Calculated properties

Compound  Space group  System  Method  Remark  Result
gaseous Mo(EtCp)(CO)(NO)  -  name: carbonyl(ethylcyclopentadienyl)(nitrosyl)molybdenum  G0W0@ωB97X-D3(BJ)//ωB97X-D3(BJ)  not checked against measurements  binding energy of the occupied level numbered 7 from the HOMO, degenerate sets counted once 13.5 eV; binding energy of the occupied level numbered 8 from the HOMO, degenerate sets counted once 14.1 eV; binding energy of the occupied level numbered 9 from the HOMO, degenerate sets counted once 14.6 eV; binding energy of the occupied level numbered 10 from the HOMO, degenerate sets counted once 14.7 eV; binding energy of the occupied level numbered 11 from the HOMO, degenerate sets counted once 15.2 eV; binding energy of the occupied level numbered 12 from the HOMO, degenerate sets counted once 15.4 eV
the reaction AlH(CH3)2* → AlH(CH3)* + CH3* on Al/Ni-terminated NiAl(110) precovered with 7.5 Cl per nm²  -  0.94 nm² cell  rev-vdW-DF2  this method puts whole depositions too far uphill; the layer rearranges into a higher form than its reference, and a lower one may exist  surface reaction energy ΔE, each adsorbate in its own cell -0.42 eV
loss of one H atom from adsorbed CH2NH2 to the Al/Ru-terminated RuAl(110) surface, leaving CH2NH* and H*  -  -  optB88-vdW//rev-vdW-DF2  the same calculation in rev-vdW-DF2 missed its lab check  forward barrier E_a,fwd, referenced to the adsorbed reactant 1.04 eV
a regular Al-O bond near the interface of Al2O3 on Si(001)  -  1.8 Å into the amorphous Al2O3 from interface 1, the upper (001) face of Si against Al2O3, total charge 0, reaction: Al-O + H2 → Al-H + H-O  RPBE + transition-state theory with a kT/h prefactor  one path at one site in one model; not checked against measurements  log10(k_forward [s⁻¹]), ZPE included, at 125 °C -6.4; log10(k_forward [s⁻¹]), ZPE included, at 400 °C 1.7; log10 k_r (s⁻¹, ZPE-corrected, T = 125 °C) 7.7; log10 k_r (s⁻¹, ZPE-corrected, T = 400 °C) 10.1
Hf0.5Zr0.5O2/SiO2 on a (001)-oriented silicon substrate  -  interstitial H (charge +1; 4.9 Å into the amorphous Hf0.5Zr0.5O2 from the SiO2/Hf0.5Zr0.5O2 interface nearest the channel's upper face; nearest its centre are H at 0.0 Å, O at 1.0 Å and O at 1.8 Å) in a stack  PBEsol on HSE06 geometries  atoms' shifts narrowly missed their lab check; one small model of the interface  initial-state contribution to the defect-induced O 1s binding-energy shift of an atom 3.5 Å from the defect's center 0.08 eV; initial-state contribution to the defect-induced Zr 3d binding-energy shift of an atom 3.6 Å from the defect's center 0.04 eV
Co  P6_3/mmc  cleavage along a (0001) plane doped with Cr at Co sites, Cr coverage 4.78 atoms nm⁻² or 1 per 4 primitive 1×1 cells, no net cell charge, cleavage through a 1.98 Å interlayer gap, Cr on the relaxed free surface after separation  GGA-PBEsol  -  QTAIM atomic charge q(Cr) 0.59 e; d_min(Cr-Co) 2.437 Å; height h_Cr above the highest host surface atom 0.06 Å; atomic magnetic moment of chromium 2.29 μB
a Ga dangling bond (backed by three N) with added SH near the interface of Si3N4 on the polar faces of GaN  -  0.6 Å into the GaN from interface 1, the Ga face, (0001), of GaN against Si3N4  r²SCAN  one site in one model; a metastable level in HSE06; the glass itself may hold the carrier; a lower structure may be missing; the passivant also bonds to other atoms; a nearby site is lower; a lower state of another sort isn't counted; the defect moves or rebonds away from this site; the carrier is trapped on other atoms nearby; its depth differs with its charge; the same calculation in HSE06 missed its lab check  E_t − E_v (+1/0), GaN 0.37 eV
Ru(0001)-p(2×2)-O (θ = 1/4, hcp sites)  -  surface O atom (bonded to 2 Ru, and to Mo of the adsorbate; 0.5 Å above the adsorbate-free surface's top heavy atom) beside intact adsorbed Mo(C6H6)2, surface coverage 0.99 nm⁻²  r²SCAN ΔSCF on r²SCAN+rVV10 geometries  its lab check passed, but had no case like this; partly dissociated, with a bond stretched by over 18%; at best metastable, as a reacted form is lower; a bond of the surface opens  binding energy of the O 1s photoemission line (zero at the Fermi level, calibrated using one measured line) 530.19 eV
monoclinic ZrO2  P2_1/c  Sb(Zr) center, spin-polarized, total moment 1 μB at charge state 0 and 0 μB at charge state -1  HISS  one charge is never the lowest (negative U); such barriers missed their lab check, and real ones can be far lower  classical barrier to electron trapping by the defect in charge state 0, from configuration-coordinate curves 0.44 eV; Marcus barrier for electron capture in charge state 0 0.42 eV
4H-SiC  -  (B(Si)–Al(Si)) defect complex, 4H, q = 0, Si site with 4 C at 1.88–1.89 Å and Si site with 4 C at 1.89–1.90 Å  r²SCAN  such values missed their lab check  mean initial-state Si 2p binding energy shift of 2 atoms at 2.8 Å from the defect centre, relative to the pristine crystal -0.12 eV; initial-state C 1s core-level binding energy shift relative to the pristine crystal for an atom 3.3 Å from the defect center -0.62 eV; mean initial-state Si 2p binding energy shift of 2 atoms at 3.9 Å from the defect centre, relative to the pristine crystal 0.07 eV; initial-state Si 2p core-level binding energy shift relative to the pristine crystal for an atom 4.4 Å from the defect center -0.05 eV; mean initial-state C 1s binding energy shift of 2 atoms at 4.5 Å from the defect centre, relative to the pristine crystal 0.27 eV
GaF3(01-12) at its fivefold site  -  reaction Ga(OiPr)2* + F* + iPrOH(g) → Ga(OiPr)3* + HF(g) at a top Ga atom (originally bonded to 5 F), 2.01 nm² cell  rev-vdW-DF2//r²SCAN+rVV10  not checked against measurements; a state is an ion pair, not a neutral adsorbed molecule; a state may be metastable  ligand uptake energy (negative = exothermic) 0.20 eV
free-standing rock-salt (Fm-3m) ZnO(110) slab with 10 cation layers  -  2×2 supercell, 3 HF adsorbed on each surface per 51 Å² cell  PBEsol on r²SCAN+rVV10 geometries  not checked against measurements  E_surf (mean of both faces, relative to the crystal and free HF at 0 K) -0.4 J/m2; energy above the bulk hexagonal wurtzite phase (P63mc) plus free HF at 0 K 160.4 meV per cation; energy difference between the parent bulk and wurtzite (P63mc), parent minus wurtzite 226.5 meV per cation; mean HF uptake energy per molecule, relative to the adsorbate-free film (negative if downhill) -2.158 eV
RuSi  Pm-3m  in shear on (110) along [1-11], other stresses relaxed  r²SCAN  not checked against measurements; in r2SCAN an instability sets in before the peak  shear strain (engineering) at peak stress 19.8 %
amorphous gallium zinc oxide with an atomic Ga:Zn ratio of 5:1  -  O atom (bonded to 3 Ga; 2.69 Å from the defect) at an O vacancy (charge +2; the missing O was bonded to 2 Ga and 1 Zn; nearest metals Zn at 2.1 Å, Ga at 2.4 Å, Ga at 2.6 Å, Ga at 2.9 Å and Ga at 3.2 Å)  r²SCAN  not checked against measurements; a learned potential made the glass; without the cell's charged background, about 0.2 eV higher per unit of positive charge; with the core hole its sign may differ  initial-state O 1s core-level binding energy shift relative to the O average in the defect-free film 0.59 eV; initial-state ΔBE(O 1s) vs. the same atom without the defect 0.36 eV
Rh(CH3C(O)CHC(CH2)O)(acac) adsorbed on Rh(100)  -  acac: acetylacetonate  r²SCAN+rVV10//rev-vdW-DF2  the same calculation in rev-vdW-DF2 missed its lab check  reaction energy to form it from solid rhodium and gaseous CH4, H2O and H2 9.06 eV
model structure 2 for the SiO2-on-Si(001) system  -  O atom (bonded to 2 Si at 1.64 to 1.65 Å with an angle of 163°; 3.8 Å from the defect's centre; 2.4 Å into the amorphous SiO2 from the other interface) at interstitial H (charge +1; 5.4 Å into the amorphous SiO2 from the interface) in a stack  HSE06 ΔSCF  atoms' shifts narrowly missed their lab check; one small model of the interface  oxygen 1s binding energy minus its average over the interior of the amorphous SiO2 lacking the defect 0.75 eV
m-HfO2  -  (Sn(Hf)–C(O)) defect complex, on O bonded to 3 Hf at 2.08 Å on average, magnetization 0 μB per cell at charge +2 and 1 μB per cell at charge +1, not the lowest-energy form at charge +2  HSE  a lower electronic state was found; one charge is never the lowest (negative U); such values missed their lab check  Franck–Condon relaxation energy in charge state +2 after a vertical transition from charge state +1 1.27 eV; Huang–Rhys factor in charge state +2, starting from the geometry of charge state +1 35; effective vibrational quantum ħΩ at charge +2 along the generalized coordinate Q between charge states +2 and +1 31 meV; Franck–Condon relaxation energy in charge state +1 after a vertical transition from charge state +2 1.35 eV; Huang–Rhys factor in charge state +1, starting from the geometry of charge state +2 38; effective vibrational quantum ħΩ at charge +1 along the generalized coordinate Q between charge states +2 and +1 31 meV
ZrB2  P6/mmm  interstitial osmium diffusion  PBEsol on r²SCAN geometries  not checked against measurements; may not be converged with the cell's size  dissolution energy of Os at the rate-limiting saddle point (reference: bulk osmium) 12.87 eV
cubic Y2O3  -  V(Y)-mediated Be(Y) diffusion, path: the lowest for long-range travel, charge -4  HSE  the pair may not be bound; a rival form or path lies close; not checked against measurements  volume of migration, defined as +∂E_m/∂p 3.3 Å^3; dE_m/dε for in-plane biaxial strain, (001) plane (ε > 0 in tension, min. over orientations) -159 meV/%; strain derivative of the migration barrier for biaxial strain in the (001) plane (tensile positive), maximum over orientations 85 meV/%; smallest signed change in migration barrier per unit tensile strain over all orientations, uniaxial stress along [110] -108 meV/%; (∂E_m/∂ε)_max over orientations, uniaxial stress along [110], tension positive 51 meV/%
β-Si3N4(10-10) with 9.1 × 10¹⁴ H atoms/cm² adsorbed on the previously clean surface  -  removal of one surface atom as NH3(g), 1.32 nm² supercell  rev-vdW-DF2//r²SCAN+rVV10  not checked against measurements; a rebuilt layer, which a real surface needn't reach; an upper bound  energy of removal at the most favourable site found, using surface ligands where any are needed 6.11 eV
Al7BN8  Cm  Au(Al) center, chemically ordered alloy, 4b site, 4 N neighbors, mean bond length 1.90 Å  r²SCAN with HSE06 band edges  -  highest thermodynamically stable charge state 2 e; lowest stable net charge -2 e
Q³ α-cristobalite SiO2(101) surface (4.9 SiOH nm⁻²)  -  band of the C-C stretch of CH bonded to two C and Mg (the lower in wavenumber of 2 such; one mode per cell) at the reacting site after the step O-SiMe3* + MgCp2 → O-Mg(C5H5)* + Si(C5H5)Me3 (earlier: SiMe3(NMe2) binds at O-H and loses NMe2 as HNMe2), 1.6 nm² surface cell  GGA-PBEsol  not checked against measurements; the product may have lower forms  infrared intensity per cell for polarization perpendicular to the surface 0.3 km/mol
Sr-Zr co-doped wurtzite AlN with 4.17% Sr and 4.17% Zr on the cation sites  -  stress-free, single Al44Sr2Zr2N48 special quasirandom structure, collective polarization reversal through the hexagonal-BN-like intermediate  r²SCAN+rVV10  this method missed its lab check; real films switch at far lower fields  intrinsic coercive field from max. dE/dP along the path, forward switching 29.4 MV/cm; backward-switching intrinsic E_c, from the steepest gradient of the energy–polarization path 29.1 MV/cm
ZrSi2  Cmcm  interstitial molybdenum diffusion, with b the longest axis and c the shortest  r²SCAN  -  Bader charge of Mo in the lowest-energy configuration -0.59 e; magnetic moment of the molybdenum atom in the minimum-energy configuration 0 μB; defect relaxation volume in the ground state 23.8 Å^3; shortest Mo–Si interatomic distance in the most stable configuration 2.34 Å; shortest Mo–Zr interatomic distance in the most stable configuration 2.91 Å
rocksalt-structured GaN with 4.17% of its cation sites taken by Sr and 4.17% by Ge  -  fully relaxed Ga44Sr2Ge2N48 supercell, one special quasi-random structure  DFT-LDA  not checked against measurements  a-axis lattice parameter 4.233 Å
amorphous HfO2 on monolayer WSe2  -  Hf atom (bonded to 1 H at 1.87 Å and 6 O at 2.03 to 2.51 Å; bonded to the added H; 2.7 Å into the amorphous HfO2 from the interface) at interstitial H (charge -1; 1.2 Å into the amorphous HfO2 from the interface) in a stack  r²SCAN ΔSCF on HSE06+D3(BJ) geometries  atoms' shifts narrowly missed their lab check; one small model of the interface; the frozen core made Hf's shifts 21% too large in test molecules  hafnium 4f binding energy minus its average over the interior of the amorphous HfO2 lacking the defect -0.88 eV
AlClI* → AlCl* + I* on the Al-terminated D0₂₃ ZrAl3(110) surface  -  -  r²SCAN+rVV10//rev-vdW-DF2  this method puts whole depositions too far uphill  surface reaction energy ΔE, each adsorbate in its own cell -0.04 eV
cobalt interstitial in amorphous Sc2O3  -  q = -1, ensemble mean over amorphous models, lowest-energy site in each  r²SCAN  this method missed its lab check; a learned potential made the glass  d_NN of Co 1.89 Å
AlGaSb2  P-4m2  K(Ga) center, ordered phase of the alloy  HSE  -  nearest-neighbour distance d_NN of K (neighbour: Sb), charge 0 3.07 Å; distance of the K atom from the lattice site, charge 0 1.10 Å; nearest-neighbour distance d_NN of K (neighbour: Sb), charge -1 3.11 Å; distance of the K atom from the lattice site, charge -1 1.21 Å; nearest-neighbour distance d_NN of K (neighbour: Sb), charge -2 3.10 Å; distance of the K atom from the lattice site, charge -2 1.21 Å
O vacancy with added H near the interface of amorphous HfO2 on monolayer MoS2  -  d_int = 1.1 Å (in a-HfO2, from interface #1)  r²SCAN+rVV10  one site in one model; one charge is only metastable; includes a wider rearrangement of the stack; its depth differs with its charge; the same calculation in HSE06 missed its lab check  E_t − E_V (+1/-2, ML MoS2) 2.08 eV; E_t − E_V (-1/-2, ML MoS2) 2.09 eV; E_t − E_V (-2/-3, ML MoS2) 2.45 eV
gas-phase dissociative ionization e⁻ + ScPhCl2 → ScCl2 + Ph⁺ + 2 e⁻  -  -  r²SCAN-D4//ωB97X-D3(BJ)  not checked against measurements  thermochemical threshold E_th(0 K) 11.62 eV
diffusion of the pair of substitutional B and a vacancy on Si sites along the Σ11 (113)[1-10] symmetric tilt grain boundary in fluorite CoSi2  -  -  GGA-PBEsol  not checked against measurements  energy of the defect at the boundary minus that of the same defect in bulk CoSi2 -2.30 eV